Calculated properties

With r2SCAN+rVV10//rev-vdW-DF2, we obtain for the reaction MoO2Cl* → MoO2* + Cl* on Mo/N-terminated β-Mo2N(001) (remark: the same calculation in rev-vdW-DF2 missed its lab check; may include the slab's own magnetism) an ETS − EIS, with the adsorbed reactant as initial state of 0.35 eV.